First-principles data

RPBE gives Sr<sub>2</sub>SbF (P4/mmm) a mean electron mass of 0.17 electron masses.
optB88-vdW gives Mg<sub>4</sub>STe<sub>3</sub> (P-4m2) (biaxial ε<sub>∥</sub> = -0.75%, (001) plane) a calculated band gap of 2.31 eV.
As measured, unstrained GaN (P63mc) has a band gap of 3.4 eV (bulk). GW (G0W0@PBE) predicts that wurtzite GaN (P63mc) (+2% biaxial strain in the (0001) plane) has a calculated smallest direct gap of 2.799 eV.
r2SCAN gives HfAg<sub>5</sub>Sn<sub>2</sub> (Pmm2) (biaxial ε<sub>∥</sub> = -1%, (100) plane) a volume of 19.2 Å³ per atom.
PBEsol gives InAlZnO<sub>4</sub> (R3m) a hole mass (harmonic mean over directions) of 2.255 m_e.
PBE+D3(BJ) predicts that SnCl<sub>4</sub> (P2/c) has a volume of 27.2 Å³ per atom.
PBE gives PbCdF4 (P4/mmm) (+1.5% uniaxial strain along [110]) a lattice constant a of 4.049 Å, a lattice constant c of 5.796 Å, a density of 6.914 g/cm³, a mean distance to the nearest neighbour of 2.450 Å, a shortest distance from Cd to its first shell of neighbours of 2.429 Å and a longest distance from Cd to its first shell of neighbours of 2.429 Å.
MACE-MPA-0 (machine-learned potential) gives In<sub>2</sub>NAs (R3m) (biaxial ε<sub>∥</sub> = -0.8%, (0001) plane) a volume of 22.1 Å³ per atom.
EAM (force field) predicts that PtPd<sub>2</sub> (I4/mmm) (+2% uniaxial deformation along [100], cell otherwise fixed) has an energy relative to the unstrained cell of 5.878 meV/atom and a uniaxial stress, positive in tension of 6.097 GPa.
PBE gives an ultrathin sheet of GaSbSeTe<sub>2</sub> (remark: doubtful) an ionization potential of 4.72 eV.
PBEsol predicts that Ti<sub>2</sub>ZrSi<sub>2</sub> (I4/mmm) has a lowest optical phonon at the zone centre (negative if imaginary) of 167.9 cm⁻¹.
PBEsol predicts that a sheet of SnCdSe2 (+3% uniaxial strain along a shortest lattice vector, other dimensions held) (remark: doubtful) has an ionization potential of 5.45 eV.